{"compound": "β-SeSn", "space_group": "Cmcm, orthorhombic", "system": "ε_biax = +1.5% in the (010) plane, all other strains zero", "method": "LAK", "theoretical direct band gap [eV]": 0.882, "measured": "unstrained SeSn (orthorhombic, Pnma): smallest direct gap = 1.2 eV (300 K)"}